Computed values

| Formula | Symmetry | System | Functional | Remark | Result |
|---|---|---|---|---|---|
| TiMoReS6 | P3m1 | - | r²SCAN+rVV10 | - | density of states N(E) averaged over approximately E<sub>F</sub> ± 0.2 eV 0.335 states/eV per atom; DOS spin polarization near E<sub>F</sub> 47.26 %; highest spin magnetic moment among all atomic sites 0.485 Bohr magnetons |
| Hf2Ti4NiSb | Pm | +1.6% biaxial strain in the (100) plane | r²SCAN | - | density of states N(E) averaged over approximately E<sub>F</sub> ± 0.2 eV 0.960 states/eV per atom; E<sub>strain</sub> 6.800 meV/atom; mean in-plane stress σ<sub>∥</sub> (positive = tensile) 3.665 GPa |
| TaWN2 | P-6m2 | -3.6% biaxial strain in the (0001) plane | LDA | - | density of states N(E) averaged over approximately E<sub>F</sub> ± 0.2 eV 0.354 states/eV per atom; mean magnitude of the group velocity on the Fermi surface 6.465 10⁵ m/s; E<sub>strain</sub> 73.22 meV/atom; mean in-plane stress σ<sub>∥</sub> (positive = tensile) -33.43 GPa |
| Sn<sub>4</sub>C<sub>2</sub>AsSe | P-6m2 | - | optB86b-vdW | - | density of states N(E) averaged over approximately E<sub>F</sub> ± 0.2 eV 0.247 states/eV per atom |
| CrFeH | Pmma | (100)-plane biaxial strain: -0.75% | GAM | - | density of states N(E) averaged over approximately E<sub>F</sub> ± 0.2 eV 0.831 states/eV per atom; E<sub>strain</sub> 1.950 meV/atom; mean in-plane stress σ<sub>∥</sub> (positive = tensile) -4.531 GPa |
| Ti2WGe2 | P4/mbm | - | HSEsol | - | density of states N(E) averaged over approximately E<sub>F</sub> ± 0.2 eV 0.253 states/eV per atom |
| WRu<sub>3</sub> | Pm-3m | - | GAM | - | density of states N(E) averaged over approximately E<sub>F</sub> ± 0.2 eV 0.945 states/eV per atom; mean magnitude of the group velocity on the Fermi surface 4.481 10⁵ m/s |
| CoZnAl<sub>2</sub> | Cmcm | - | PBEsol | - | density of states N(E) averaged over approximately E<sub>F</sub> ± 0.2 eV 0.480 states/eV per atom; DOS spin polarization near E<sub>F</sub> 1.24 %; polycrystalline shear modulus in the Voigt-Reuss-Hill approximation 60.19 GPa; VRH Young's modulus 154.4 GPa; highest spin magnetic moment among all atomic sites 0.242 Bohr magnetons; Poisson's ratio (Voigt–Reuss–Hill average) 0.282 |
| Cd<sub>3</sub>PtGa<sub>3</sub>Ge<sub>2</sub> | P-62m | - | MS-B86bl | doubtful | density of states N(E) averaged over approximately E<sub>F</sub> ± 0.2 eV 0.434 states/eV per atom |
| SrMg<sub>6</sub>Al<sub>2</sub> | P4/mmm | (001)-plane biaxial strain: +1.5% | LDA | doubtful | density of states N(E) averaged over approximately E<sub>F</sub> ± 0.2 eV 0.392 states/eV per atom |
| ordered In<sub>0.5</sub>Al<sub>0.5</sub>S | I4/mcm | - | OFR2 | - | density of states N(E) averaged over approximately E<sub>F</sub> ± 0.2 eV 0.044 states/eV per atom |
| Ti7Ni | I4/mmm | - | PBEsol | - | density of states N(E) averaged over approximately E<sub>F</sub> ± 0.2 eV 1.710 states/eV per atom |
| MnCo<sub>3</sub>Pd | Imm2 | (010)-plane biaxial strain: -2.4% | PBEsol | doubtful | density of states N(E) averaged over approximately E<sub>F</sub> ± 0.2 eV 1.300 states/eV per atom; DOS spin polarization near E<sub>F</sub> -26.06 %; highest spin magnetic moment among all atomic sites 1.459 Bohr magnetons; E<sub>strain</sub> 12.64 meV/atom; mean in-plane stress σ<sub>∥</sub> (positive = tensile) -7.753 GPa |
| AuSn<sub>4</sub>InSb<sub>4</sub> | P2 | - | rev-vdW-DF2 | - | density of states N(E) averaged over approximately E<sub>F</sub> ± 0.2 eV 0.487 states/eV per atom |
| scandium monotelluride | P6<sub>3</sub>/mmc | +1.5% biaxial strain in (10-10), no Poisson relaxation | HSE06 | - | density of states N(E) averaged over approximately E<sub>F</sub> ± 0.2 eV 0.454 states/eV per atom; E<sub>strain</sub> 5.532 meV/atom; mean in-plane stress σ<sub>∥</sub> (positive = tensile) 2.280 GPa |
| RbNiF<sub>6</sub> | R-3m | - | PBEsol | - | density of states N(E) averaged over approximately E<sub>F</sub> ± 0.2 eV 0.943 states/eV per atom; DOS spin polarization near E<sub>F</sub> -91.98 %; highest spin magnetic moment among all atomic sites 0.410 Bohr magnetons |
| lead(IV) oxide | Fm-3m | under an applied pressure of 1.5 GPa | LDA | - | density of states N(E) averaged over approximately E<sub>F</sub> ± 0.2 eV 0.227 states/eV per atom; mean magnitude of the group velocity on the Fermi surface 2.261 10⁵ m/s |
| Cu<sub>2</sub>CdPbTe<sub>4</sub> | I-42m | - | r²SCAN | - | density of states N(E) averaged over approximately E<sub>F</sub> ± 0.2 eV 0.211 states/eV per atom |
| Ta2Ge | I4/mmm | on the lattice of Ta2Sn | PBEsol+SOC | - | density of states N(E) averaged over approximately E<sub>F</sub> ± 0.2 eV 0.491 states/eV per atom; mean magnitude of the group velocity on the Fermi surface 4.730 10⁵ m/s |
| Hf<sub>2</sub>Ir<sub>2</sub>Zn | P4/mbm | - | AM05 | - | density of states N(E) averaged over approximately E<sub>F</sub> ± 0.2 eV 0.693 states/eV per atom |
| LuV<sub>2</sub> | P6/mmm | - | HISS | - | density of states N(E) averaged over approximately E<sub>F</sub> ± 0.2 eV 0.515 states/eV per atom; mean magnitude of the group velocity on the Fermi surface 4.689 10⁵ m/s |
| NiAs-type vanadium(II) sulfide | - | under an applied pressure of 5 GPa | HSE06 | - | density of states N(E) averaged over approximately E<sub>F</sub> ± 0.2 eV 0.553 states/eV per atom; mean magnitude of the group velocity on the Fermi surface 5.457 10⁵ m/s |
| Au<sub>5</sub>Al | P4/mmm | - | PBEsol+SOC | - | density of states N(E) averaged over approximately E<sub>F</sub> ± 0.2 eV 0.290 states/eV per atom |
| InTe<sub>2</sub> | P-3m1 | - | HISS | - | density of states N(E) averaged over approximately E<sub>F</sub> ± 0.2 eV 0.456 states/eV per atom; mean magnitude of the group velocity on the Fermi surface 8.922 10⁵ m/s; polycrystalline shear modulus in the Voigt-Reuss-Hill approximation 10.29 GPa; VRH Young's modulus 28.98 GPa; single-crystal elastic constant C11 84.80 GPa; single-crystal elastic constant C12 40.16 GPa |
| Zr<sub>2</sub>PdMn<sub>3</sub>Al<sub>2</sub> | P3m1 | - | HSE06 | - | density of states N(E) averaged over approximately E<sub>F</sub> ± 0.2 eV 0.353 states/eV per atom; DOS spin polarization near E<sub>F</sub> 1.19 %; highest spin magnetic moment among all atomic sites 4.332 Bohr magnetons |
| Ti<sub>3</sub>SeTe<sub>5</sub> | P3m1 | [1-100]–[11-20] shear strain: +4.5% | LDA | - | density of states N(E) averaged over approximately E<sub>F</sub> ± 0.2 eV 0.490 states/eV per atom |
| MgZrPdIn | F-43m | - | MS-B86bl | - | density of states N(E) averaged over approximately E<sub>F</sub> ± 0.2 eV 0.424 states/eV per atom; mean magnitude of the group velocity on the Fermi surface 5.456 10⁵ m/s |
| Y<sub>3</sub>FeAl<sub>5</sub> | P-62m | - | PBEsol+SOC | not the ground state | density of states N(E) averaged over approximately E<sub>F</sub> ± 0.2 eV 0.834 states/eV per atom; highest spin magnetic moment among all atomic sites 1.247 Bohr magnetons; maximum on-site orbital magnetic moment (absolute value) 0.133 Bohr magnetons |
| LaZn5 | F-43m | - | optB86b-vdW | - | density of states N(E) averaged over approximately E<sub>F</sub> ± 0.2 eV 0.438 states/eV per atom |
| Zr<sub>3</sub>Ti<sub>3</sub>GaBi<sub>2</sub> | P-62m | +2.4% biaxial strain in (0001), no Poisson relaxation | BLYP | - | density of states N(E) averaged over approximately E<sub>F</sub> ± 0.2 eV 0.395 states/eV per atom |
| CuZnO<sub>2</sub> | P3m1 | uniaxial strain ε = -1% along [1-100] | r²SCAN | - | density of states N(E) averaged over approximately E<sub>F</sub> ± 0.2 eV 0.658 states/eV per atom; mean magnitude of the group velocity on the Fermi surface 2.230 10⁵ m/s; E<sub>strain</sub> 0.317 meV/atom; σ<sub>uniaxial</sub> (tensile > 0) -0.889 GPa |
| NaNdO<sub>2</sub> | R-3m | under an applied pressure of 6 GPa | PBEsol | - | density of states N(E) averaged over approximately E<sub>F</sub> ± 0.2 eV 1.059 states/eV per atom; mean magnitude of the group velocity on the Fermi surface 0.716 10⁵ m/s; DOS spin polarization near E<sub>F</sub> 100 %; highest spin magnetic moment among all atomic sites 2.832 Bohr magnetons |